Simulation summary

Crystal, Case, Theory, Remark, Stable charge state across the a-InGa₃Zn₂O₈ band gap [e]
Sn on Ga's site near the interface of amorphous Al2O3 on amorphous InGa3Zn2O8, "2.2 Å into the amorphous InGa3Zn2O8 from interface 1, at a site bonded to 4 O", HSE06, one site in one model; shallow levels aren't counted, 1